Crystal; Space group; Case; Theory; Remark; Result
CePt2Zn3; P6/mmm; -2% biaxial strain in the (0001) plane; DFT-r2SCAN; -; "electronic density of states near the Fermi level (within about 0.2 eV) 1.166 states/eV per atom; spin polarization ratio near the Fermi energy 56.62 %; largest single-site spin moment (m_max) 0.547 μB; energy relative to the unstrained structure 7.760 meV/atom; half-trace of the in-plane stress tensor (compression negative) -3.591 GPa"
LuIn4; #11; -; DFT-PBEsol; -; electronic density of states near the Fermi level (within about 0.2 eV) 0.480 states/eV per atom
ordered Y2Co2In0.5Ga0.5; #5; spins ferromagnetic; HISS; -; "electronic density of states near the Fermi level (within about 0.2 eV) 0.428 states/eV per atom; spin polarization ratio near the Fermi energy -27.50 %; largest single-site spin moment (m_max) 1.944 μB"
LaCuO3; #167; -0.5% biaxial strain in the (0001) plane; AM05; -; electronic density of states near the Fermi level (within about 0.2 eV) 0.281 states/eV per atom
GaAl2C; #166; -; DFT-PBEsol; -; electronic density of states near the Fermi level (within about 0.2 eV) 0.125 states/eV per atom
NbV2Ge6; C222; -2.25% biaxial strain in the (010) plane; DFT-PBEsol; -; "electronic density of states near the Fermi level (within about 0.2 eV) 0.532 states/eV per atom; energy relative to the unstrained structure 18.72 meV/atom; half-trace of the in-plane stress tensor (compression negative) -9.200 GPa"
Pt5Zn3; #166; -; DFT-PBEsol; doubtful; electronic density of states near the Fermi level (within about 0.2 eV) 0.417 states/eV per atom
Ru3Ga2B2; Cmmm; -; DFT (LDA); -; electronic density of states near the Fermi level (within about 0.2 eV) 0.460 states/eV per atom
TiIr2Ga; I4/mmm; -3% uniaxial strain along [001]; rSCAN; -; "electronic density of states near the Fermi level (within about 0.2 eV) 0.238 states/eV per atom; average band velocity magnitude at EF 7.111 10⁵ m/s"
AlYCu2; #225; on the lattice of AlYAg2; DFT-r2SCAN; -; "electronic density of states near the Fermi level (within about 0.2 eV) 0.419 states/eV per atom; average band velocity magnitude at EF 6.389 10⁵ m/s; elastic constant C11 74.45 GPa; elastic constant C12 28.51 GPa; elastic constant C44 -27.78 GPa"
TiTa4Hf5; P4/mmm; -; LAK; -; electronic density of states near the Fermi level (within about 0.2 eV) 1.517 states/eV per atom
HfTiVSe6; Cm; -3% uniaxial strain along [010]; r²SCAN+D3(BJ); -; "electronic density of states near the Fermi level (within about 0.2 eV) 0.393 states/eV per atom; spin polarization ratio near the Fermi energy 66.09 %; largest single-site spin moment (m_max) 1.458 μB; energy relative to the unstrained structure 6.765 meV/atom; uniaxial stress (+ tensile, − compressive) -3.182 GPa"
NiAuAl4; #156; on the lattice of NiCuAl4; PBEsol+SOC; doubtful; electronic density of states near the Fermi level (within about 0.2 eV) 0.309 states/eV per atom
tetragonal dichromium boride; -; +2% uniaxial strain along [001]; DFT-r2SCAN; -; "electronic density of states near the Fermi level (within about 0.2 eV) 0.748 states/eV per atom; energy relative to the unstrained structure 4.544 meV/atom; uniaxial stress (+ tensile, − compressive) 7.833 GPa"
CrCo2PdN; #123; +2.4% uniaxial strain along [001]; PBEsol+SOC; -; "electronic density of states near the Fermi level (within about 0.2 eV) 1.242 states/eV per atom; largest single-site spin moment (m_max) 2.226 μB; maximum absolute local orbital moment 0.019 μB"
PdAg2Zn2; R-3m; -; DFT-r2SCAN; -; electronic density of states near the Fermi level (within about 0.2 eV) 0.230 states/eV per atom
Ta3WSe6; #146; -; DFT-PBEsol; doubtful: the average over energy may be far from the value at the Fermi level itself, and can even change the other way; electronic density of states near the Fermi level (within about 0.2 eV) 0.608 states/eV per atom
monoclinic tantalum ditelluride; #12; at 1.5 GPa; r²SCAN+D3(BJ); -; electronic density of states near the Fermi level (within about 0.2 eV) 0.348 states/eV per atom
TiSiGe; #38; +0.75% biaxial strain in the (010) plane; DFT-r2SCAN; -; "electronic density of states near the Fermi level (within about 0.2 eV) 0.251 states/eV per atom; energy relative to the unstrained structure 1.288 meV/atom; half-trace of the in-plane stress tensor (compression negative) 1.854 GPa"
Ti2Ir3Ni2Al3; #99; -; MN15-L; -; electronic density of states near the Fermi level (within about 0.2 eV) 0.634 states/eV per atom
Li7Cu; #65; +1.5% shear strain between [010] and [100]; DFT-r2SCAN; -; "electronic density of states near the Fermi level (within about 0.2 eV) 0.348 states/eV per atom; energy relative to the unstrained structure 0.072 meV/atom; τ 0.134 GPa"
Co2Pt4AuCu; #99; +3% biaxial strain in the (110) plane, other dimensions held; DFT-HSE06; -; "electronic density of states near the Fermi level (within about 0.2 eV) 0.347 states/eV per atom; spin polarization ratio near the Fermi energy -22.78 %; largest single-site spin moment (m_max) 2.481 μB"
MgZrCo2; Fm-3m; +3% biaxial strain in the (110) plane; DFT-r2SCAN; -; "electronic density of states near the Fermi level (within about 0.2 eV) 0.334 states/eV per atom; average band velocity magnitude at EF 3.157 10⁵ m/s; half-trace of the in-plane stress tensor (compression negative) 7.191 GPa"
AuAgBr5; #12; -; DFT-r2SCAN; doubtful: the cells may differ in a second way, such as a distortion that only some of them made, so their differences needn't come from the stated change; electronic density of states near the Fermi level (within about 0.2 eV) 0.288 states/eV per atom
CsCl-type tin telluride; -; at 8 GPa; WC; -; "electronic density of states near the Fermi level (within about 0.2 eV) 0.607 states/eV per atom; average band velocity magnitude at EF 10.13 10⁵ m/s"
AgGa6Sn; #123; -; DFT (LDA); -; electronic density of states near the Fermi level (within about 0.2 eV) 0.394 states/eV per atom
Pd3Cu2AgIn2; R3m; -; AM05; -; electronic density of states near the Fermi level (within about 0.2 eV) 0.369 states/eV per atom
Pd4FeNi4; #139; -; DFT-PBEsol; -; "electronic density of states near the Fermi level (within about 0.2 eV) 0.892 states/eV per atom; spin polarization ratio near the Fermi energy -61.01 %; largest single-site spin moment (m_max) 3.018 μB"
Pd4Ag5; C2/m; -1.5% biaxial strain in the (001) plane; MS0; -; electronic density of states near the Fermi level (within about 0.2 eV) 0.366 states/eV per atom
VBiO3; #221; on the lattice of AlBiO3; DFT (LDA); -; "electronic density of states near the Fermi level (within about 0.2 eV) 0.476 states/eV per atom; largest single-site spin moment (m_max) 0.000 μB"
RuGe2; P4/mmm; -; WC; -; "electronic density of states near the Fermi level (within about 0.2 eV) 0.249 states/eV per atom; average band velocity magnitude at EF 3.203 10⁵ m/s"
CoNi8; I4/mmm; -; DFT (LDA); -; "electronic density of states near the Fermi level (within about 0.2 eV) 1.451 states/eV per atom; spin polarization ratio near the Fermi energy -77.35 %; largest single-site spin moment (m_max) 1.697 μB"